Calculated properties

PET-OMAD-S (machine-learned potential) gives MgZnTe2 (I-42d) (+0.5% biaxial strain in the (110) plane) a volume per atom of 30.8 Å^3/atom.

r2SCAN+rVV10 gives MoCu6Al (P4/mmm, tetragonal) a volume per atom of 12.4 Å^3/atom.